DFT results

formula; system; theory; remark; result
monoclinic HfO2(001) hydroxylated to 7.6 bridged OH groups/nm²; "C atom (bonded to O and 2 C; one of 2 alike) of intact adsorbed acetylacetone (enol), areal coverage of 0.95 per square nanometer"; HSE06 ΔSCF on r²SCAN+rVV10 geometries; "not checked against measurements; at best metastable, as a reacted form is lower; less sure, as electrons probably drifted into a level that the hole pulls down"; core-level C 1s binding-energy shift (relative to C bonded to O and 2 C in gaseous Hacac, C-O 1.25 Å, C-C 1.43 to 1.50 Å) -0.27 eV
SiO2(101) (α-cristobalite, single SiOH: 4.9 nm⁻²); "C atom (in CH4Al; bonded to 3 H and Al) of the adsorbed product of the step O-AlMe(OiPr)* → O-AlHMe* + Me2C=O (earlier: AlMe2(OiPr) monomer binds at O-H and loses Me as CH4), areal coverage of 0.61 per square nanometer"; HSE06 ΔSCF on r²SCAN+rVV10 geometries; "not checked against measurements; the product may have lower forms"; core-level C 1s binding-energy shift (relative to C bonded to 3 H and Al in gaseous AlMe2(OiPr)) -0.65 eV